DFT results

a-InGaZnO$_{4}$ (low density, 4.75 g/cc), Zn atom (bonded to 4 O; 3.43 Å from the defect) at interstitial H (charge -1; as a hydroxyl; nearest metals Zn at 2.5 Å, In at 2.6 Å, Zn at 2.6 Å, In at 3.0 Å and Zn at 3.0 Å) / LAK on r2SCAN geometries (remark: such values missed their lab check; a learned potential made the glass; it may ionize in a larger cell; metals trap two of the electrons, and in HSE06 such forms are almost never as stable as charge +1) / ⁶⁷Zn quadrupole coupling constant (C_Q) 37.4 MHz
non-crystalline In-Zn oxide of metal composition In:Zn = 1:3, Zn atom (neighbours O at 1.93, 1.98 and 2.00 Å; H at 1.69 Å; nearest metal Zn at 2.83 Å; 1.69 Å from the defect) at an O vacancy holding one H (charge +1; as H on metal; the missing O was bonded to 1 In and 3 Zn; nearest metals Zn at 1.9 Å, Zn at 2.0 Å, In at 2.3 Å, Zn at 2.4 Å and Zn at 3.1 Å) / HSE06 on r2SCAN geometries (remark: such values missed their lab check; a learned potential made the glass) / ⁶⁷Zn quadrupole coupling constant (C_Q) 9.7 MHz / electric field gradient asymmetry parameter 0.46